Computed values

Compound; Space group; Theory; Energy of formation [eV/atom]
Te4AsP3Se2; #8; HSE06+D3(BJ); 0.08
Ti4TaIr3; #139; PBEsol; -0.71
K3AuS2; #167; r2SCAN; -1.15
MgScZnNi; #216; PET-OMat-S (machine-learned potential); -0.30